DFT results

rev-vdW-DF2//r²SCAN+rVV10 run on hydroxylated (101) surface of α-cristobalite SiO2 with 4.9 single silanol groups nm⁻², etch step (*CH2)2(*O)SiF + HF(g) + NH3(g) → (*CH2)(*O)SiF2 + *CH3 + NH3(g) (HF breaking the Si-C back bond, with NH3 as the proton's relay; CH2 in place of two of the site's O neighbours), 1.63 nm² surface cell (remark: r2SCAN+rVV10 missed its lab check on barriers; a higher saddle may lie on the way; the saddle covers only a later part of the step) finished: activation energy from the adsorbed state = 2.06 eV, transition state energy with respect to the separated reactants = 0.51 eV